{"compound": "amorphous InGaZnO4 surface bearing 6.9 OH groups per nm²", "system": "reaction O-[C3H9Si]* + Ru(EtCp)2 → O-Ru(EtCp)* + [C3H9Si]EtCp (Ru(EtCp)2 = bis(ethylcyclopentadienyl)ruthenium) at a full inhibitor layer of (dimethylamino)trimethylsilane (bound by SiMe3(NMe2) + H* → SiC3H9* + C2H7N; 3.4 per nm²), lateral cell area 1.16 nm², under 10 Pa of gas", "method": "transition-state theory on rev-vdW-DF2//r²SCAN+rVV10", "remark": "not checked against measurements; crowded by its periodic images; from a constrained structure, not a true saddle; one patch of a glass that a learned potential made; the slab has a lower form; with estimated vibrations", "log10 of the rate constant of the reaction from the adsorbed state in s⁻¹ (250 °C)": -46.3}
{"compound": "(Zn, Ti)-codoped w-AlN with Zn on 16.7% and Ti on 16.7% of cation sites", "system": "(0001)-oriented film at -3% biaxial strain, single Al32Zn8Ti8N48 special quasirandom structure", "method": "DFT (LDA)", "remark": "the same calculation in r2SCAN+rVV10 missed its lab check", "optical permittivity perpendicular to c": 5.77, "optical permittivity along c": 6.12}
{"compound": "bare m-HfO2(-111)", "system": "reaction SiMe3Cl → SiMe3* + Cl* (dissociative adsorption), slab model with a 1.31 nm² lateral cell", "method": "r²SCAN+rVV10", "remark": "this method missed its lab check on barriers; a lower path may exist", "activation barrier (from the adsorbed state) [eV]": 0.44, "transition-state energy (relative to the separated reactants) [eV]": -0.40, "reverse barrier [eV]": 1.81, "overall barrier (largest rise from any state to a later one) [eV]": 0.44}
{"compound": "gas-phase reaction Ga(C2H5)3 + HCOOH → Ga(C2H5)2(HCOO) + C2H6", "method": "PW6B95-D3(BJ)//ωB97X-D3(BJ)", "reaction enthalpy at 298 K [kJ/mol]": -170.1}
{"compound": "amorphous Al2O3 surface bearing 7.2 OH groups per nm²", "system": "reaction OH* + OctPO3H2 → C8H18O3P* + H2O (OctPO3H2 = octylphosphonic acid), lateral cell area 2.22 nm², under 10 Pa of gas", "method": "transition-state theory on ωB97M-V//r²SCAN+rVV10", "remark": "r2SCAN+rVV10 missed its lab check on sticking probabilities; includes a surface proton's move; no saddle was found; one patch of a glass that a learned potential made; other bonds change too; the path is probably at a poor site; the slab has a lower form; with estimated vibrations", "log10 of the net rate per site in s⁻¹, ignoring competing reactions (150 °C)": -0.9, "log10 of the net rate per site in s⁻¹, ignoring competing reactions (250 °C)": 2.0, "log10 of the net rate per site in s⁻¹, ignoring competing reactions (350 °C)": 3.7, "log10 of the net rate per site in s⁻¹, ignoring competing reactions (450 °C)": 4.1}
{"compound": "amorphous In-Ga-Zn-O (In:Ga:Zn = 1:1:4)", "system": "O atom (neighbours Zn at 2.00 Å (which has 4 O), Zn at 2.07 Å (4 O), In at 2.09 Å (5 O), In at 2.19 Å (6 O); 3.06 Å from the defect) at an O vacancy (charge +1; the missing O was bonded to 1 In, 1 Ga and 1 Zn; nearest metals In at 1.9 Å, Zn at 2.2 Å, Ga at 2.8 Å, Zn at 3.1 Å and Zn at 3.3 Å)", "method": "DFT (r2SCAN)", "remark": "not checked against measurements; a learned potential made the glass; it may ionize in a larger cell; this form is never the stable one in HSE06", "isotropic ¹⁷O hyperfine coupling [MHz]": -59.9, "principal ¹⁷O hyperfine value (smallest in size) [MHz]": -50.9, "principal ¹⁷O hyperfine value (middle in size) [MHz]": -51.1, "principal ¹⁷O hyperfine value (largest in size) [MHz]": -77.7}
{"compound": "Mo(CO)6 adsorbed on the hydroxylated (110) surface of rutile SnO2 carrying 4.7 terminal and 4.7 bridging OH per nm²", "system": "undissociated, 0.78 molecules/nm²", "method": "HSE06-D3//r²SCAN+rVV10", "remark": "not checked against measurements; depends on the slab's thickness", "adsorption energy (negative if bound) [eV]": -0.54}
{"compound": "gaseous YCl", "method": "PBE0-D3(BJ)", "energy of the triplet relative to the singlet [kJ/mol]": 37.0}